Computed values

r²SCAN gives LaGaGe<sub>2</sub>O<sub>7</sub> (space group P2<sub>1</sub>/c) an a-axis hole mass m<sub>h</sub>,a of 1.7 m₀, a b-axis hole effective mass of 4.5 m₀ and a hole effective mass perpendicular to the ab plane of 39 m₀.